## orthorhombic GdMnGe (Pnma, No. 62)
DFT-r2SCAN results
average imaginary part of the interband relative permittivity (800–2500 nm): 26

## orthorhombic LaIrSn<sub>2</sub> (Cmcm, No. 63)
DFT-r2SCAN results
average imaginary part of the interband relative permittivity (800–2500 nm): 23

## tetragonal La<sub>2</sub>ScIr<sub>4</sub>As<sub>3</sub> (P-4m2, No. 115)
DFT-r2SCAN results
average imaginary part of the interband relative permittivity (800–2500 nm): 22

## ScMgPd2Ga2 (P-3m1)
DFT-r2SCAN results
average imaginary part of the interband relative permittivity (800–2500 nm): 23

## HfCu (P4/nmm)
DFT-r2SCAN results
average imaginary part of the interband relative permittivity (800–2500 nm): 15

## tetragonal Au<sub>2</sub>RhIn (P4/mmm, No. 123)
DFT-r2SCAN results
average imaginary part of the interband relative permittivity (800–2500 nm): 25

## tetragonal Mg<sub>2</sub>NiCu<sub>4</sub>Zn (P4/mmm, No. 123)
DFT-r2SCAN results
average imaginary part of the interband relative permittivity (800–2500 nm): 33

## Sn4AsSeS2 (P2/m)
r²SCAN+rVV10 results
average imaginary part of the interband relative permittivity (800–2500 nm): 9.7

## tetragonal Sc<sub>2</sub>TiRh<sub>5</sub>B<sub>2</sub> (P4/mbm, No. 127)
DFT-r2SCAN results
average imaginary part of the interband relative permittivity (800–2500 nm): 33

## Mg4Zn3In (P4/mmm)
DFT-r2SCAN results
average imaginary part of the interband relative permittivity (800–2500 nm): 48

## orthorhombic ScPd<sub>2</sub>Sb (Pmmn, No. 59)
DFT-r2SCAN results
average imaginary part of the interband relative permittivity (800–2500 nm): 27

## cubic SrAu<sub>4</sub>Sb (F-43m, No. 216)
DFT-r2SCAN results
average imaginary part of the interband relative permittivity (800–2500 nm): 22

## orthorhombic La<sub>2</sub>PdPt (Amm2, No. 38)
DFT-r2SCAN results
average imaginary part of the interband relative permittivity (800–2500 nm): 17

## tetragonal HfAuGa<sub>2</sub> (P4/mmm, No. 123)
DFT-r2SCAN results
average imaginary part of the interband relative permittivity (800–2500 nm): 27

## ICl5 (Pm)
r²SCAN+rVV10 results
average imaginary part of the interband relative permittivity (800–2500 nm): 5.1

## tetragonal Zr<sub>8</sub>ZnC<sub>4</sub> (I4/m, No. 87)
DFT-r2SCAN results
average imaginary part of the interband relative permittivity (800–2500 nm): 32